Simulation summary

With LAK on r2SCAN geometries, we obtain for β-Ga2O3 (C2/m) with Zr on 4.17% of the Ga sites (1.6×10²¹ cm⁻³) (periodic array of neutral dopants, site beside 6 O, at the undoped r2SCAN lattice, site symmetry m, no spin-orbit coupling) (remark: the same calculation in HSE06 missed its lab check) a BM shift (undoped host, RBA, same electron density n) of 1.350 eV, a rigid-band electron optical effective mass of the undoped host at equal carrier density of 0.483 m₀ and a rigid-band unscreened plasma energy of the pristine host at equal electron density of 2.13 eV.
With HSE06 on r2SCAN geometries, we obtain for one impact of a neutral 25 eV Ar atom on pristine (100)-oriented Si₀.₅Ge₀.₅ surface with p(2×2)-ordered asymmetric dimers (incident along the normal, on a line that passes 0.68 Å from Ge 4.4 Å below the top and 1.25 Å from Si 5.8 Å below the top, slab at 0 K, at the moment of the greatest force on the projectile) (remark: not checked against measurements; one trajectory, not a mean) a P.E. w.r.t. the resting slab and a non-interacting projectile of 17.70 eV.
Calculations on Al₀.₇₅Sc₀.₂₅N (wurtzite), Gd content 2.08% of cation sites (stress-free, one quasi-random Al35Sc12GdN48 cell) with r2SCAN+rVV10 yield an effective coordination number of nitrogen of 3.8 and an average bond distance of N to its bonded neighbors of 1.935 Å.
With binary-encounter-Bethe (BEB) theory on Hartree-Fock orbitals with an ωB97M-V threshold, we obtain for gaseous WF3Cl2 (name: dichlorotrifluorotungsten) (remark: not checked against measurements; Hartree-Fock's electronic state may differ from DFT's) a peak electron-impact TICS of 11.7 Å² and an electron energy at which the ionization cross section peaks of 93 eV.
Calculations on the gas-phase reaction GeH3(iPr) → GeH4 + propene with ωB97M-V (remark: not checked against measurements) yield a Δ‡H at 298 K (one step) of 394.4 kJ mol⁻¹, a one-step free-energy barrier, ΔG‡, at T = 298 K and p = 1 bar of 392 kJ mol⁻¹, a one-step free-energy barrier, ΔG‡, at T = 500 K and p = 1 bar of 391 kJ mol⁻¹, a one-step free-energy barrier, ΔG‡, at T = 700 K and p = 1 bar of 390 kJ mol⁻¹ and a Δ‡S (one step, 298 K, 1 bar) of 8 J/(mol K).
Calculations on ZnO (wurtzite), Ca content 41.7% of cation sites (stress-free, one quasi-random Zn28Ca20O48 cell) with DFT-r2SCAN (remark: not checked against measurements) yield a vL along c at constant D of 5.71 km/s.
With DFT-HSE06, we obtain for the Vac_Si–Vac_Si complex in 4H-SiC (on the hexagonal site of Si and the hexagonal site of Si, net spin 6 μB at charge -2 and 5 μB at charge -3, in a metastable form at charge -2) (remark: the same atoms are lower as another defect; the spin is unsure; the pair isn't bound at some charges; such values missed their lab check) a luminescence band width at 0 K for capture of an electron by the defect with charge -2 of 0.32 eV and a free-to-bound emission linewidth at 0 K (hole capture in charge state -3) of 0.32 eV.
With RPBE//rev-vdW-DF2, we obtain for the reaction Ti(CH3)(Cp)* → Ti(Cp)* + CH3* on Al-terminated Al3Ti(110) an activation energy (Ea) relative to the adsorbed reactant state of 0.13 eV.